HISS run on hafnium zirconate (Pc), V_O–Si_Hf pair, O position, neighbour shell 2 Hf + 1 Zr averaging 2.11 Å, spin moment 0 μB at q = 0, 1 μB at q = -1, metastable at q = 0 finished: mass-weighted displacement ΔQ between charge states 0 and -1 = 4.63 amu^½ Å, maximum atomic displacement between charge states 0 and -1 = 0.62 Å
harmonic transition-state theory on RPBE//rev-vdW-DF2 run on cyclo[C(CH3)(SiCl2)CHCHCHCH]* → (MeCp)* + SiCl2* on the Sc/Si-terminated ScSi(010) surface (c < a < b setting) (remark: the path may rise further; the barrier may be far too high, as the path may not begin at the reactant's lowest pose; only an estimate, as no saddle converged; further bonds break past the saddle) finished: log10 of the rate constant of the forward reaction in s⁻¹ at 200 °C = 13.0, log10 of the rate constant of the forward reaction in s⁻¹ at 300 °C = 13.1, log10 of the rate constant of the forward reaction in s⁻¹ at 400 °C = 13.1, log10 of the site-normalized backward rate constant in s⁻¹ at unit coverages, 300 °C = -0.2